{"formula": "Cu5Zn3", "sg": "P4/mmm", "xc": "r2SCAN", "average volume of copper atoms by Bader partitioning [Å3]": 12.3, "average volume of zinc atoms by Bader partitioning [Å3]": 12.0}